When trigonal lithium hexafluorozirconate in P-31m (+0.5% biaxial strain in the (0001) plane) is calculated with RPBE (remark: doubtful), the electron band mass is 4.92 mₑ. When rhombohedral ClCuFH in R3m (+1% biaxial strain in the (0001) plane) is calculated with PBE+D3(BJ), the electron band mass is 0.36 mₑ. We ran GLLB-SC on kochkarite (Bi4PbTe7) (+2.4% uniaxial strain along [11-20]) and found that its electron band mass is 0.14 mₑ. When Bi4PbTe7 (P-3m1) is measured, the electron mass is 0.29 m_e (strongly degenerate n-type, plasma edge reflectivity). We ran PBEsol on HfZrO4 in Pc (+1.5% uniaxial strain along [001]) and found that its electron band mass is 1.54 mₑ. We ran r²SCAN on orthorhombic osmium sesquisilicide in Pbcn (+3% biaxial strain in the (001) plane) and found that its electron band mass is 0.46 mₑ. When rhombohedral ordered Mg0.5Zn0.5O in R3m (+2.4% biaxial strain in the (0001) plane) is calculated with r²SCAN, the electron band mass is 0.27 mₑ. We ran PBEsol on Y4O3S3 in P2/m and found that its electron band mass is 0.33 mₑ. When orthorhombic tantalum(V) oxide in Cmmm (+0.8% uniaxial strain along [100]) is calculated with PBE (remark: doubtful), the electron band mass is 0.42 mₑ. When monoclinic ordered Hf0.25Ti0.75O2 in C2/m (+1.5% uniaxial strain along [001], other dimensions held) is calculated with PBE (remark: doubtful), the electron band mass is 0.99 mₑ. When defect chalcopyrite ZnGa2Se4 in I-4 (+2% biaxial strain in the (001) plane) is calculated with GLLB-SC, the electron band mass is 0.16 mₑ. When cubic HfNiSi in F-43m (+3% biaxial strain in the (001) plane, other dimensions held) is calculated with r²SCAN (remark: doubtful), the electron band mass is 0.77 mₑ. When tetragonal O6PbSrTi2 in P4/mmm (-0.75% biaxial strain in the (001) plane) is calculated with PBE (remark: doubtful), the electron band mass is 0.64 mₑ. We ran r²SCAN on tetragonal ordered PbHf0.5Ti0.5O3 in I4mm (at 5 GPa) (remark: doubtful) and found that its electron band mass is 0.91 mₑ. We ran PBEsol on monoclinic Ge3Hf3N8 in Pm and found that its electron band mass is 0.41 mₑ. When monoclinic PtS4Sn in C2/m (+3% biaxial strain in the (001) plane, other dimensions held) is calculated with optB88-vdW, the electron band mass is 0.46 mₑ. When rhombohedral CrInO3 in R3c is calculated with PBEsol, the electron band mass is 0.37 mₑ. We ran PBEsol on monoclinic Cu2InO4Sc in C2/m (-4.5% biaxial strain in the (010) plane) and found that its electron band mass is 0.54 mₑ. We ran PBE on cubic magnesium fluoride in Pa-3 and found that its electron band mass is 0.50 mₑ. We ran PBEsol on ilmenite-type zinc metastannate in R-3 (+3% biaxial strain in the (0001) plane, other dimensions held) and found that its electron band mass is 0.15 mₑ. We ran revTPSS on gamma-triphosphorus pentanitride in Imm2 and found that its electron band mass is 0.80 mₑ. We ran RPBE on rhombohedral Al2BiO6Sc in R3 and found that its electron band mass is 0.65 mₑ. When monoclinic F5Ge2O in C2/m is calculated with PBE, the electron band mass is 0.58 mₑ. We ran mBJ on Ruddlesden-Popper strontium orthostannate in I4/mmm (-1.6% biaxial strain in the (110) plane) and found that its electron band mass is 0.45 mₑ. When trigonal BaO9Sr2Ti3 in P-3m1 (+0.5% biaxial strain in the (0001) plane) is calculated with r²SCAN (remark: doubtful: the result may have an error that comes from the set-up or the analysis), the electron band mass is 0.63 mₑ. When monoclinic ordered SrI0.25Br1.75 in Cm is calculated with TPSS, the electron band mass is 0.35 mₑ. We ran PBEsol on orthorhombic ordered HfSn0.5Ge0.5O4 in Cmmm (+1.5% biaxial strain in the (010) plane, other dimensions held) and found that its electron band mass is 0.31 mₑ. When monoclinic ordered Na0.5Li0.5AgIn2S4 in C2 (+4.5% biaxial strain in the (001) plane) is calculated with r²SCAN, the electron band mass is 0.21 mₑ. We ran LDA on tetragonal ordered Sc0.25In0.25Al0.5N in I-4 and found that its electron band mass is 0.34 mₑ. We ran PBEsol on rhombohedral Al3In2N7Sc2 in R3m (-2% biaxial strain in the (0001) plane) and found that its electron band mass is 0.49 mₑ. When ZnAl2Se4 in I-4 (-3% uniaxial strain along [001]) is calculated with r²SCAN, the electron band mass is 0.23 mₑ. We ran PBE on tetragonal ordered Hf0.5Zr0.5SiO4 in I-4m2 (-3% biaxial strain in the (110) plane) and found that its electron band mass is 1.61 mₑ. We ran PBEsol on trigonal ordered CuIn0.75Ga0.25O2 in P-3m1 and found that its electron band mass is 0.48 mₑ.